cubic MgZn₇Se₈ [No. 216], substitutional As on the Zn site, an ordered alloy, on the 4b site with 4 Se neighbours at a mean 2.47 Å / DD-RSH-CAM / distance from the As atom to its nearest neighbour, Se (charge 0): 2.56 Å / displacement of the As atom from the lattice site (charge 0): 0.70 Å / distance from the As atom to its nearest neighbour, Zn (charge -1): 2.50 Å / displacement of the As atom from the lattice site (charge -1): 0.83 Å
tetragonal MgZnSe₂ [No. 115], substitutional As on the Mg site, an ordered alloy / r²SCAN+rVV10 / distance from the As atom to its nearest neighbour, Se (charge 0): 2.58 Å / displacement of the As atom from the lattice site (charge 0): 0.70 Å / distance from the As atom to its nearest neighbour, Se (charge -1): 2.57 Å / displacement of the As atom from the lattice site (charge -1): 0.91 Å